Computed values

Q: What does r2SCAN give for a hydrogen-on-oxygen substitution (HO) (site 2 of 5) in X1-lutetium orthosilicate (1/20 substitution)?
A: The net spin moment of the cell is 1 μB and the largest spin moment on one atom is 0.088 μB.

Q: What does PBEsol give for TaZrN$_3$ in Pnma?
A: The shear modulus (Hill average) is 135.2 GPa, the Young's modulus (Hill average) is 349.1 GPa, the Poisson's ratio (Hill average) is 0.291, the longitudinal speed of sound in a polycrystal is 6.797 km/s, the transverse speed of sound in a polycrystal is 3.691 km/s and the elastic Debye temperature is 559.7 K.

Task: estimate the HISS result for Ba3In2O4S2 in I4/mmm.
Answer: calculated smallest direct gap 1.912 eV

Task: estimate the LDA result for the neutral tin vacancy (VSn) in Sn$_2$ScLa$_9$ in P4/mmm (supercell size: 24 atoms, reference: pure elements) (remark: doubtful: it includes the strain energy of another functional's geometry).
Answer: formation energy 3.64 eV

Task: estimate the HSE06 result for TiNbRuAl5 in P4/mmm.
Answer: calculated band gap 0.00 eV

Q: What does PET-OMat-S (machine-learned potential) give for yttrium cobalt bismuth antimonide (Y₆CoBiSb) in #174?
A: The formation energy is -0.55 eV per atom.

Task: estimate the PBEsol result for the Rh$_3$TiZr$_2$ (001) surface in Immm (film 7.3 angstroms in thickness).
Answer: work function 3.84 eV

Task: estimate the rev-vdW-DF2 result for a (010)-oriented film of YBa$_2$S$_3$ (roughly 13 angstroms thick, using the ordered phase's crystallographic axes, outermost sulfur atoms replaced by tellurium).
Answer: density of states within about 0.2 eV of the Fermi level 0.381 states/eV per atom

Q: What does HSE06 give for a germanium-on-aluminum substitution (GeAl) in Al$_2$FeB$_2$ in P4/mbm (1/16 substitution) (remark: doubtful: the cell isn't fully relaxed)?
A: The substitution energy is 1.69 eV.

Task: estimate the PBEsol result for ZnSrSb$_2$ in I4/mmm.
Answer: bulk modulus 43 GPa

Task: estimate the PBEsol+DMFT result for BiCr$_4$Se$_8$ in R$\bar{3}$m.
Answer: largest lasting moment of a d shell in the paramagnet 3.268 μB and largest instantaneous moment of a d shell 3.491 μB

Task: estimate the PBEsol result for a (100) film of Sc2Ni2In (about 7 Å thick (on the ordered crystal's own axes), with Fe for the outermost Ni).
Answer: work function 3.47 eV

Task: estimate the PET-OMat-S (machine-learned potential) result for a gold-on-nickel substitution (AuNi) in Co$_2$NiGe$_2$ in P$\bar{6}$m2 (1/6 substitution) (remark: not the ground state).
Answer: substitution energy 2.08 eV

Task: estimate the r2SCAN result for the AlInPd$_4$La$_2$ (10$\bar{1}$0) surface in P$\bar{3}$m1 (film 7.8 angstroms in thickness).
Answer: mean distance to the nearest neighbour 2.714 Å, distance between the film's outermost nuclei 6.192 Å and shortest distance between two atoms 2.597 Å

Q: What does r2SCAN give for FeCo4Pd3Pt3Cu in Pm?
A: The volume is 13.5 Å³ per atom.

Q: What does N12 give for the (100) surface of SrPtCuAs2 in P4/nmm (6.5 Å film)?
A: The density of states within about 0.2 eV of the Fermi level is 0.632 states/eV per atom.

Q: What does HSE06 give for the Ag$_3$Ti$_2$ (100) surface in P4/nmm (film 10.0 angstroms in thickness)?
A: The work function is 3.59 eV.

Q: What does MACE-MPA-0 (machine-learned potential) give for a magnesium-on-lithium substitution (MgLi) in LiInP$_2$O$_7$ (lithium indium pyrophosphate) in P2$_1$ (1/6 substitution) (remark: doubtful: the cell isn't fully relaxed)?
A: The substitution energy is -0.96 eV.

Q: What does HISS+SOC give for the Pb$_6$STe$_5$ (10$\bar{1}$0) surface in P$\bar{3}$m1 (film 11.7 angstroms in thickness)?
A: The calculated band gap is 0.59 eV.

Q: What does r²SCAN+SOC give for a cadmium-on-aluminum substitution (CdAl) in AlCuCr in P4/nmm (1/8 substitution)?
A: The substitution energy is 1.63 eV.

Q: What does HSE03 give for GaNiRhMn in F$\bar{4}$3m?
A: The magnetic moment is 1.28 μB per atom.

Q: What does HSE06+D3 give for Ga$_3$Al$_3$In$_2$Te$_4$S$_4$ in Cm?
A: The volume is 27.4 Å³ per atom.

Q: What does PBEsol give for a neutral titanium-on-silicon antisite defect (TiSi) in Ni$_2$TiSi$_2$ in I4/mmm (periodic cell with 25 atoms)?
A: The density of states within about 0.4 eV of the Fermi level is 0.687 states/eV per atom.

Task: estimate the AM05 result for Ag substituting for Ni (site 2 of 3) in Ba6Ni5O15 in R32 (1 in 5) (remark: doubtful: it includes the strain energy of another functional's geometry).
Answer: substitution energy 3.31 eV